Simulation summary

HSE06+D3(BJ) run on YBiO2I2 (P4mm), +2% biaxial strain in the (001) plane finished: atomic volume = 23.2 Å³/atom
DFT (r2SCAN) run on IrSiS (P21/c) finished: density = 8.761 g cm⁻³, mean distance to the closest neighbouring atom = 2.285 Å, lattice parameter along the a axis = 5.861 Å, b = 5.897 Å, cell parameter along the c axis = 5.954 Å, interaxial angle β in the conventional cell = 111.6 deg